First-principles data

HSE06, on the structure from r²SCAN+rVV10, of the electrons alone, at long wavelengths run on copper niobium sulfide (Cu₃NbS₄) [#42] finished: index of refraction calculated with HSE06 = 2.596, birefringence at the HSE06 level = 0.389
r²SCAN run on NiBeAl [Pnma] finished: density = 4.85 g/cc, energy relative to competing phases = 91 meV/atom, cohesive energy (E_coh) = 4.42 eV atom⁻¹, DOS at the Fermi level = 0.29 per eV per atom
r²SCAN run on UAuSn [#187] finished: density = 12.61 g/cc, energy relative to competing phases = -21 meV/atom, cohesive energy (E_coh) = 4.47 eV atom⁻¹, DOS at the Fermi level = 0.49 per eV per atom
r²SCAN run on KSr₂Au₃Bi₃ [#193] finished: atomic volume = 31.2 Å³ per atom
r²SCAN run on Fe₂SbO₆ [#102] finished: heat of formation = -1.51 eV atom⁻¹
r²SCAN run on LiNi₂CuB₂ [#171] finished: heat of formation = -0.22 eV atom⁻¹
r²SCAN+rVV10 run on ordered Ac₂Te₂.₅S₀.₅ [#11] finished: density = 7.23 g/cc, cohesive energy (E_coh) = 5.08 eV atom⁻¹
r²SCAN+rVV10 run on barium hexafluorotitanate (BaTiF₆) [#166] finished: K_0 = 64 GPa
r²SCAN+rVV10 run on Cs₂NaYBi₂ [#115] finished: heat of formation = -0.75 eV atom⁻¹
r²SCAN run on LiLu3O5 [P-1] finished: total magnetic moment per atom = 0.00 μB per atom
r²SCAN run on LiVAs [P4/nmm] finished: heat of formation = -0.69 eV atom⁻¹
the Bethe-Salpeter equation (on r²SCAN's bands) run on NaH2P3O6F6 [C2/c] finished: BSE-calculated electron–hole binding energy of the lowest-lying spin-singlet exciton = 2.130 eV, first bright exciton energy above S_1 = 82 meV, energy of the first non-dark singlet exciton relative to the lowest singlet = 7 meV, total oscillator strength of the lowest bright exciton = 0.25 per nm³, first bright exciton's oscillator strength in its most strongly absorbed polarisation = 0.7 per nm³, E(S_1) − E(T_1) = 399.6 meV
r²SCAN run on NaSr₂Bi₇ [#65] finished: atomic volume = 32.2 Å³ per atom
r²SCAN run on FeNi₅ [#182] finished: largest local moment = 3.11 Bohr magnetons, magnetisation μ_0M = 1.18 T, magnitude of the spin polarization at the Fermi level = 63 %, min(E_non-FM) − E_FM = 50.2 meV per magnetic atom
r²SCAN+U+rVV10 run on CsFeGeO₄ [#173] finished: atomic volume = 17.8 Å³ per atom
r²SCAN+rVV10 run on TlInSnTe₄ [#82] finished: G-modulus = 9 GPa, Young's modulus = 23 GPa